First-principles data

SiF3N(CH3)2(a) → N(CH3)2(a) + SiF3(a) at the Si-terminated Mo5Si3(110) surface was studied in harmonic transition-state theory on rev-vdW-DF2 (remark: this method missed its lab check on barriers; DFT didn't follow the whole path), where its log10(k1/s⁻¹), forward step, T = 200 °C equals 7.5, its log10(k1/s⁻¹), forward step, T = 300 °C equals 8.1, its log10(k1/s⁻¹), forward step, T = 400 °C equals 8.5, its log10 of the site-normalized backward rate constant in s⁻¹ at unit coverages, 300 °C equals -0.1 and its log₁₀ of the surface reaction probability per collision from the gas phase at 300 °C equals -4.7.